Computed values

PET-OMat-S (machine-learned potential) predicts that a Mn-on-Ru substitution (Mn_Ru) in hexagonal I3 Ru1 in P63/mcm (1 out of 6) (remark: doubtful: it includes the strain energy of another functional's geometry) has an energy of substitution of -1.0 eV.